Crystal & Case & Method & Remark & E$_B$(Ta 4f7/2) (E$_F$ = 0, calibrated to one experimental line) [eV] & Ta 4f7/2 binding energy shift relative to the substrate peak [eV] \\
\hline
bare Ta(110) slab & surface Ta atom (bonded to H and 10 Ta, and to O of the adsorbate; 0.1 Å above the adsorbate-free surface's top heavy atom) beside reacted OH (split into O (on Ta) and H (on Ta)), adsorption density 0.81 nm⁻² & RPBE ΔSCF on r2SCAN+rVV10 geometries & other products may be lower & 22.32 & 0.76 \\